{"formula": "InBiTe2", "sg": "R3m", "xc": "DFT (LDA)", "elastic modulus C44 [GPa]": 22.64, "polycrystalline Poisson's ratio ν (Hill average)": 0.287, "aggregate compressional wave velocity VP [km/s]": 2.772, "polycrystalline shear wave velocity [km/s]": 1.514, "Debye temperature from elastic constants [K]": 157.8}
{"formula": "In2Ga5Sb7", "sg": "R3m", "xc": "MACE-MPA-0 (machine-learned potential)", "elastic modulus C44 [GPa]": 19.11, "polycrystalline Poisson's ratio ν (Hill average)": 0.291, "empirically predicted hardness HV [GPa]": 3.372, "aggregate compressional wave velocity VP [km/s]": 3.755, "polycrystalline shear wave velocity [km/s]": 2.039, "Debye temperature from elastic constants [K]": 214.2}
{"formula": "CdZn4Te5", "sg": "R3m", "xc": "Stillinger-Weber (force field)", "elastic modulus C44 [GPa]": 17.42, "polycrystalline Poisson's ratio ν (Hill average)": 0.321, "aggregate compressional wave velocity VP [km/s]": 3.683, "polycrystalline shear wave velocity [km/s]": 1.891, "Debye temperature from elastic constants [K]": 204.2}
{"formula": "ZrRu2Ge", "sg": "P4/mmm", "xc": "GAM", "elastic modulus C44 [GPa]": 130.0, "polycrystalline Poisson's ratio ν (Hill average)": 0.251, "aggregate compressional wave velocity VP [km/s]": 5.980, "polycrystalline shear wave velocity [km/s]": 3.447, "Debye temperature from elastic constants [K]": 458.7}
{"formula": "Cs2Na2HgSb2", "sg": "R-3m", "xc": "DFT-PBEsol", "elastic modulus C44 [GPa]": -4.24}
{"formula": "VGeO4", "sg": "I-4", "xc": "HISS", "elastic modulus C44 [GPa]": 10.31, "largest on-site spin moment [μB]": 0.799, "polycrystalline Poisson's ratio ν (Hill average)": 0.221, "aggregate compressional wave velocity VP [km/s]": 3.735, "polycrystalline shear wave velocity [km/s]": 2.236, "Debye temperature from elastic constants [K]": 278.2}
{"formula": "K6O2Te", "sg": "P-31m", "xc": "SevenNet-l3i5 (machine-learned potential)", "elastic modulus C44 [GPa]": 9.07, "polycrystalline Poisson's ratio ν (Hill average)": 0.327, "aggregate compressional wave velocity VP [km/s]": 4.071, "polycrystalline shear wave velocity [km/s]": 2.064, "Debye temperature from elastic constants [K]": 214.6}
{"formula": "TaRhPb", "sg": "F-43m", "xc": "DFT-PBEsol", "elastic modulus C44 [GPa]": 60.79, "polycrystalline Poisson's ratio ν (Hill average)": 0.342, "aggregate compressional wave velocity VP [km/s]": 4.268, "polycrystalline shear wave velocity [km/s]": 2.092, "Debye temperature from elastic constants [K]": 258.2}